Simulation summary

Q: What does SevenNet-0 (machine-learned potential) give for Hf2RuNiBi2 (I-42d, #122)?
A: The bulk modulus K is 125 GPa.

Q: What does SCAN give for Rb2TaBr6 (Fm-3m, #225) (on the lattice of Cs2TaBr6)?
A: The DOS within ~0.2 eV of EF is 1.144 states/eV per atom.